DFT results

Q: What does r²SCAN give for CaLaGaO4 (Pnma)?
A: The elastic constant (C44) is 47.8 GPa, the elastic constant (C55) is 52.3 GPa and the elastic constant (C66) is 44.1 GPa.

Q: What does r2SCAN+U give for Ni2PtF8 (C2/m)?
A: The elastic constant (C44) is 28.4 GPa, the elastic constant (C55) is 22.9 GPa, the elastic constant (C66) is 23.5 GPa, the elastic constant (C15) is 18.4 GPa, the elastic constant (C25) is -9.9 GPa and the elastic constant (C35) is -3.6 GPa.

Q: What does r²SCAN give for antiperovskite Mn3PtN (Pm-3m)?
A: The elastic constant (C11) is 260 GPa, the elastic constant (C12) is 79.3 GPa and the elastic constant (C44) is 83.9 GPa.

Task: estimate the r2SCAN+rVV10 result for BaTe2 (Pnma).
Answer: elastic constant (C11) 60.6 GPa, elastic constant (C12) 31.3 GPa, elastic constant (C13) 20.7 GPa, elastic constant (C22) 65.8 GPa, elastic constant (C23) 19.8 GPa and elastic constant (C33) 64.6 GPa

Task: estimate the r²SCAN result for Y3RhIr2Ga2Sn (Amm2).
Answer: elastic constant (C11) 151 GPa, elastic constant (C12) 107 GPa, elastic constant (C13) 114 GPa, elastic constant (C22) 162 GPa, elastic constant (C23) 99.6 GPa and elastic constant (C33) 165 GPa

Q: What does r²SCAN give for W6AlGe (Pm-3)?
A: The elastic constant (C11) is 544 GPa, the elastic constant (C12) is 142 GPa and the elastic constant (C44) is 122 GPa.

Q: What does r2SCAN+rVV10 give for SbCl3F2 (I-4)?
A: The elastic constant (C11) is 19.3 GPa, the elastic constant (C12) is 10.0 GPa, the elastic constant (C13) is 3.0 GPa, the elastic constant (C33) is 29.2 GPa, the elastic constant (C44) is 3.8 GPa and the elastic constant (C66) is 6.8 GPa.

Task: estimate the r²SCAN result for YTa3O9 (P1).
Answer: elastic constant (C24) 7.0 GPa, elastic constant (C25) -4.0 GPa, elastic constant (C26) -15.5 GPa, elastic constant (C34) 14.7 GPa, elastic constant (C35) -9.9 GPa and elastic constant (C36) 14.1 GPa

Task: estimate the r²SCAN result for ScMgIr4Ga2 (P4/mmm).
Answer: elastic constant (C11) 358 GPa, elastic constant (C12) 122 GPa, elastic constant (C13) 150 GPa, elastic constant (C33) 338 GPa, elastic constant (C44) 114 GPa and elastic constant (C66) 95.1 GPa

Task: estimate the r²SCAN result for Zr3NiIr2ZnIn2 (Amm2).
Answer: elastic constant (C11) 160 GPa, elastic constant (C12) 128 GPa, elastic constant (C13) 136 GPa, elastic constant (C22) 242 GPa, elastic constant (C23) 105 GPa and elastic constant (C33) 240 GPa

Task: estimate the r²SCAN result for Bi2ScAlO6 (P21/c).
Answer: elastic constant (C46) -4.0 GPa

Q: What does r²SCAN give for Nb4Pd (Fmmm)?
A: The elastic constant (C44) is 47.2 GPa, the elastic constant (C55) is 55.4 GPa and the elastic constant (C66) is 53.6 GPa.

Task: estimate the r2SCAN+rVV10 result for SrCaAg2Bi2 (P3m1).
Answer: elastic constant (C11) 100 GPa, elastic constant (C12) 47.3 GPa, elastic constant (C13) 25.9 GPa, elastic constant (C33) 52.7 GPa, elastic constant (C44) 30.3 GPa and elastic constant (C14) 2.6 GPa

Task: estimate the r2SCAN+U result for orthorhombic YTiO3.
Answer: elastic constant (C11) 311 GPa, elastic constant (C12) 159 GPa, elastic constant (C13) 158 GPa, elastic constant (C22) 262 GPa, elastic constant (C23) 107 GPa and elastic constant (C33) 290 GPa

Task: estimate the r2SCAN+rVV10 result for C11H10CdN2O5 (P-1).
Answer: elastic constant (C44) 7.5 GPa, elastic constant (C55) 14.8 GPa, elastic constant (C66) 10.4 GPa, elastic constant (C14) 2.4 GPa, elastic constant (C15) 0.0 GPa and elastic constant (C16) 8.7 GPa

Q: What does r²SCAN give for V2Ni2Rh (C2/m)?
A: The elastic constant (C46) is 16.4 GPa.